Calculated properties

* NH<sub>4</sub>NaPO<sub>3</sub>F·H<sub>2</sub>O (Pc): r2SCAN+rVV10 shear modulus G 14.7 GPa, elastic modulus 38.9 GPa, Poisson's ratio σ 0.32, density 2.02 g/cm3, bulk modulus 35.8 GPa, universal anisotropy 0.49